| Crystal | Symmetry | System | Method | Remark | Result |
|---|---|---|---|---|---|
| pristine Mo(110) | - | surface Mo atom (bonded to 10 Mo, and to Cl of the adsorbate; 0.1 Å above the adsorbate-free surface's top heavy atom; one of 5 alike) beside the adsorbed product of the step TaCl5 → TaCl4* + Cl*, coverage 0.89 per nm² | r²SCAN ΔSCF on r²SCAN+rVV10 geometries | its lab check passed, but had no case like this; the product may have lower forms | Mo 3d5/2 binding energy (referenced to the Fermi level, calibrated to one measured line) 227.72 eV; XPS chemical shift of Mo 3d5/2 from the substrate component -0.18 eV; initial-state part of BE(Mo 3d5/2) − BE(substrate Mo 3d5/2) -0.03 eV; final-state (screening) contribution to the Mo 3d5/2 binding energy shift from the substrate line -0.15 eV |
| the gas-phase dissociative electron attachment e⁻ + HfCl3(NEtMe) → HfCl3 + NEtMe⁻ | - | - | B2GP-PLYP-D3(BJ)//ωB97X-D3(BJ) | not checked against measurements | thermochemical reaction threshold ΔE(0 K) 3.78 eV |
| gas-phase dissociative electron attachment e⁻ + SiF(NMe2) → SiF⁻ + NMe2 | - | - | B2GP-PLYP-D3(BJ)//ωB97X-D3(BJ) | not checked against measurements | thermochemical reaction threshold ΔE(0 K) 3.41 eV |
| gas-phase reaction GaCl2(NEt2) → GaHCl2 + EtN=CHMe | - | - | ωB97M-V//PBE0-D3(BJ) | not checked against measurements | enthalpy of activation at 298 K (one step) 158.9 kJ mol⁻¹; one-step Gibbs energy of the transition state relative to the reactants at 298 K and 1 bar 162 kJ mol⁻¹; one-step Gibbs energy of the transition state relative to the reactants at 500 K and 1 bar 162 kJ mol⁻¹; one-step Gibbs energy of the transition state relative to the reactants at 700 K and 1 bar 162 kJ mol⁻¹ |
| reduced-density amorphous InGaZnO4 (ρ = 5.24 g cm⁻³) | - | In atom (with a share of the trapped electrons; neighbours O at 2.13, 2.22 and 2.32 Å; nearest metal Zn at 2.65 Å; 1.7 Å from the defect) at an O vacancy (charge 0; the missing O was bonded to 1 In and 2 Zn; nearest metals In at 1.7 Å, Zn at 1.7 Å, Zn at 2.9 Å, Ga at 3.1 Å and Ga at 3.3 Å) | r²SCAN ΔSCF | not checked against measurements; a learned potential made the glass | ΔBE(In 3d) relative to the In mean in the defect-free film -0.19 eV |
| AlF3(ads) → AlF2(ads) + F(ads) on the Ru(0001) surface | - | - | r²SCAN+rVV10//rev-vdW-DF2 | the same calculation in rev-vdW-DF2 missed its lab check | activation energy (Ea) relative to the adsorbed reactant state 1.06 eV; transition-state energy referenced to the vapor-phase reactant -0.92 eV |
| α-cristobalite SiO2(101) with 4.9 single silanols per nm² | - | etch step (*O)2(*S)SiF + HCl(g) → (*O)(*S)SiClF + *OH (HCl breaking the Si-O back bond; S in place of one of the site's O neighbours), 1.63 nm² cell | RPBE//r²SCAN+rVV10 | not checked against measurements | binding energy of the reactant on the surface before reaction (negative if bound) -0.04 eV; E(product) − E(separated reactants) 1.16 eV; reaction energy from the separated reactants to the product, at the best site found 0.57 eV |
| cubic rhodium (553) | Fm-3m | unreconstructed, vicinal to (111) | PBEsol | not checked against measurements | surface energy σ 2.70 J/m2 |
| gas-phase dissociation AlMe(nBu) → Al(nBu) + CH3 | - | - | PBE0-D3(BJ)//ωB97X-D3(BJ) | not checked against measurements | bond dissociation energy (BDE) at 0 K 2.04 eV |
| ligand substitution [Zn(H2O)6]²⁺ + C2H7NO ⇄ [Zn(C2H7NO)(H2O)4]²⁺ + 2 H2O in aqueous medium | - | ligand, in any protonation state: ethanolamine | r²SCAN-D4/SMD//B3LYP-D4 with 12 explicit outer waters | the same calculation in ωB97M-V/SMD missed its lab check; the method's mean absolute error on like measurements is 1.9 log units | log10 of the association constant at 25 °C 4.8 |
| gas-phase reaction Y(dmap)3 + H2O → Y(OH)(dmap)2 + Hdmap | - | dmap: 1-dimethylamino-2-propoxo | ωB97M(2)//PBE0-D3(BJ) | not checked against measurements; the saddle lies below the separated products; the reactants first form a complex; the barrier from the reactants' complex may be much higher | apparent enthalpy barrier of the single step at 298 K, relative to infinitely separated reactants -55.4 kJ mol⁻¹ |
| single Pd atom on S-deficient freestanding monolayer GaS, one S atom removed from the top surface | - | - | HSE06+rVV10 on r²SCAN+rVV10 geometries | not checked against measurements; from below, a trap on the path costs more to leave | top-to-bottom penetration barrier (Eb) from the as-landed adsorbed state 2.95 eV; penetration barrier from below, relative to the landing site 0.42 eV |
| zinc-blende InAs | F-43m | Ta on In's site, charge +2, no free-carrier scattering | HSE06 (partly with r²SCAN force constants) + T-matrix and Boltzmann transport | the same calculation in r2SCAN missed its lab check on dopants that give free carriers; the defect's scattering is probably a little low; the change in the bonds probably reaches beyond the atoms calculated; from a small supercell, whose images affect the defect strongly | kL (300 K, defect conc. 1e17 cm⁻³) 27.2 W/m·K; kL (300 K, defect conc. 1e18 cm⁻³) 26.8 W/m·K; κph (T = 300 K, n_def = 1 × 10¹⁹ cm⁻³) 23.9 W/m·K; lattice thermal conductivity κL (300 K, 1e20 defects/cm³) 14.0 W/m·K; lattice thermal conductivity at 300 K for a defect concentration of 1 × 10²¹ cm⁻³ 5.78 W/m·K |
| a 3-atom Rh cluster on β-Si3N4(0001) with 6.0 Si-H and 6.0 NH per nm² | - | lowest form found, including any reaction with the surface | r²SCAN+rVV10 | it reacts with the surface, and a lower structure may well be missing | r_min(Rh-Rh) within the cluster 2.55 Å; distance to the nearest surface H atom 1.59 Å; cluster charge by Bader (QTAIM) partitioning -1.06 e; net spin magnetization of the cluster by Hirshfeld partitioning 0.9 μ_B; adhesion energy relative to the free cluster frozen in its supported geometry (positive = bound) 6.95 eV |
| clean Si(001)-(2×1) | - | reaction SiH2Cl2(g) → SiHCl2* + H* (dissociative adsorption) at facing atoms of two dimer rows (bare Si and bare Si), 2.36 nm² cell | r²SCAN+rVV10 | not checked against measurements; a state with two lone dangling bonds may have a lower, spin-polarized form | energy of the product relative to the separated reactants -2.19 eV |
| HfZrO4 | Pc | Co migration by the interstitial mechanism, an ordered alloy, path: the lowest for long-range travel along one line, charge 0 | r2SCAN | a rival form or path lies close; not checked against measurements | volume of migration, defined as +∂Em/∂p 5.5 Å3 |
| gas-phase reaction Zn(OEt)2 → ZnH(OEt) + MeCHO | - | - | transition-state theory on ωB97M-V//PBE0-D3(BJ) | not checked against measurements | log10[k∞(200 °C)/s⁻¹] -3.1; log10[k∞(300 °C)/s⁻¹] -0.2; log10[k∞(400 °C)/s⁻¹] 1.8 |
| an adlayer of NO on Al-terminated RuAl(100) | - | 1.07 nm² cell | optB88-vdW//rev-vdW-DF2 | not checked against measurements; the surface itself rearranges; at best metastable in rev-vdW-DF2; the program warned about an electronic state | average binding energy per adsorbate at 12.1 per nm², with negative meaning bound -2.50 eV |
| formation of the [Hg(OH)3]⁻ anion by H⁺ release from aqueous [Hg(OH)2(H2O)] | - | - | DLPNO-CCSD(T)/CBS//B3LYP-D4 plus ωB97M-V/SMD solvation with no outer waters and a literature proton hydration energy | the same calculation in ωB97M-V/SMD missed its lab check; the method's mean absolute error on like measurements is 4.4 log units | pK_a at 25 °C 22.2 |
| bare rutile SnO2(110) | - | ordered monolayer of the thiol C4H10S (R-SH → RS* + H*, R = butyl, H* on a surface anion), 2.33 molecules per nm², 1 per cell | r²SCAN+rVV10 on rev-vdW-DF2 geometries | this kind of calculation missed its lab check; sensitive to the slab's thickness; such changes were mostly too negative | work function change upon coating (vacuum level shift, no band bending) -1.31 eV |
| Te–La pair (neutral atoms, isolated) | - | lowest electronic state found, positive if the La end is positive | scalar-relativistic r²SCAN | - | dipole moment function μ(R) at R = 0.8 Å -0.42 D; dipole moment function μ(R) at R = 0.9 Å 1.42 D; dipole moment function μ(R) at R = 1 Å 1.88 D; dipole moment function μ(R) at R = 1.1 Å 2.67 D; dipole moment function μ(R) at R = 1.2 Å 3.82 D; dipole moment function μ(R) at R = 1.3 Å 2.03 D |
| Si₂O≡Si• centre near the interface of SiO2 on Si0.75Ge0.25(001) pseudomorphically strained to Si | - | 0.8 Å into the Si0.75Ge0.25 from interface 2 | r2SCAN | one site in one model; the same calculation in HSE06 failed its lab check on Si and SiC | Fermi level position above the Si0.75Ge0.25 VBM where the stable charge state changes between +1 and 0 0.06 eV |
| a Ga dangling bond (backed by three N) with Si in place of the Ga near the interface of SiO2 on the polar faces of GaN | - | 0.7 Å into the GaN from interface 1, the Ga face, (0001), of GaN against SiO2 | HSE06 | one site in one model; a hybrid's energy for a metal is a doubtful reference; not checked against measurements | passivation reaction energy (negative if exothermic) exchanging atoms with Si and α-Ga (Fermi level at mid-gap of GaN) -0.50 eV |
| wurtzite zinc oxide | - | Sn-Sn pair (Sn_Zn–Sn_Zn), charge +2 | r2SCAN | - | Q_O (Bader, single atom at r = 1.6 Å from the defect centre) -1.26 e; ⟨q_Bader⟩ over 4 O atoms at 2.6 Å from the defect centre -1.27 e; Q_Zn (Bader, single atom at r = 2.8 Å from the defect centre) 1.26 e; Q_Zn (Bader, single atom at r = 2.9 Å from the defect centre) 1.26 e; ⟨q_Bader⟩ over 2 O atoms at 3.3 Å from the defect centre -1.27 e; ⟨q_Bader⟩ over 2 O atoms at 3.6 Å from the defect centre -1.28 e |
| adsorbed tin cluster of 6 atoms on clean distorted cubic TaN(100) | - | lowest flat-lying form | PBEsol | a soft, vacancy-free slab, unlike the real crystal | r_min(Sn-Sn) within the cluster 2.85 Å; distance to the nearest surface N atom 2.30 Å; cluster charge by Bader (QTAIM) partitioning -0.50 e; net spin magnetization of the cluster by Hirshfeld partitioning 0.0 μ_B; adhesion energy relative to the free cluster frozen in its supported geometry (positive = bound) 9.14 eV |
| a bilayer of α-In2Se3 (fourfold side down) in AbBcA CbBaC stacking | - | sites lettered from the bottom, anions in capitals | HSE06 on r²SCAN+rVV10 geometries | not checked against measurements; a layer's own planes slip at some shifts, so it may keep its form only by symmetry | calculated VBM–CBM gap 0.20 eV |
| N on O's site in amorphous In-Ga-Zn oxide (In:Ga:Zn = 10:1:1) | - | at an O site originally bonded to In at 2.15 Å, In at 2.15 Å, In at 2.21 Å, In at 2.21 Å, Fermi level at the conduction band minimum, against ½N2 and ½O2 | HSE06 | a learned potential made the glass; not checked against measurements, and a related check on crystals missed; one site in one model | E_form, charge state +1 5.91 eV; E_form, charge state -1 3.92 eV |
| monoclinic Ba3Cd2Sb4 | C2/m | r2SCAN structure, axes b < c < a | LAK + Boltzmann transport with a constant mean free path | the same calculation in r2SCAN missed its lab check; without dispersion, so weakly bound layers or chains may lie too far apart; its Fermi surface is small, so slight doping could change this greatly; so anisotropic that a polycrystal's value can lie far from the mean | orientation-averaged normal Hall coefficient at 295 K (low field, negative for n-type conduction) 108 ×10⁻¹⁰ m³/C |
| the reaction SiH2OC(CH3)(CHC(CH3)(O))* → acac* + SiH2* on Sc/Si-terminated ScSi(010) (axes c < a < b) | - | acac: acetylacetonate | r²SCAN+rVV10//rev-vdW-DF2 | the same calculation in rev-vdW-DF2 missed its lab check; the program warned about an electronic state | activation energy (Ea) relative to the adsorbed reactant state 0.39 eV |
| CHCH2OH_ads on iridium (111) | - | - | rev-vdW-DF2 | - | Bader charge on the adsorbate (net) -0.15 e; ΔΦ upon adsorption (1 adsorbate per 1.03 nm²) -0.86 eV; ω_max of the adsorbate (harmonic) 3480 1/cm |
| Kr–Tl pair (neutral atoms, isolated) | - | lowest electronic state found, spin-unrestricted | scalar-relativistic r²SCAN | - | expectation value of the S² operator with the atoms 0.35 Å apart 3.76; expectation value of the S² operator with the atoms 0.4 Å apart 8.77; expectation value of the S² operator with the atoms 0.45 Å apart 3.76; expectation value of the S² operator with the atoms 0.5 Å apart 3.76; expectation value of the S² operator with the atoms 0.6 Å apart 3.76; expectation value of the S² operator with the atoms 0.7 Å apart 3.76 |
| gaseous AsOCl⁺ | - | doublet, cation of: chlorooxoarsenic | ωB97X-D3(BJ) | - | As–O distance 1.698 Å; As–Cl distance 2.062 Å; Cl-As-O bond angle 96 degrees |